{"formula": "bixbyite In2O3", "sg": "Ia-3, no. 206", "case": "Zn_In-H_i complex, charge +1, spin 1/2, on the In site with 6 O at a mean 2.19 Å, about C1 symmetry, nucleus: In with 6 O at 2.15 to 2.26 Å, 2.26 Å from the atom with the most spin", "xc": "r2SCAN on HSE06 geometries", "remark": "the isotropic part lacks core polarization", "A_iso(¹¹⁵In) [MHz]": -59.4, "¹¹⁵In dipolar hyperfine coupling T (A∥ = A_iso + 2T) [MHz]": -1.95}
{"formula": "InGaZnO4", "sg": "P2/m, no. 10", "case": "point defect V_Zn, Ga and Zn ordered in rows, charge -1, spin 1/2, about Cs symmetry, nucleus: In with 6 O at 2.13 to 2.21 Å, 2.2 Å from the atom with the most spin", "xc": "r2SCAN on HSE06 geometries", "remark": "this charge is never the stable one; the isotropic part lacks core polarization", "A_iso(¹¹⁵In) [MHz]": -140, "¹¹⁵In dipolar hyperfine coupling T (A∥ = A_iso + 2T) [MHz]": -1.07}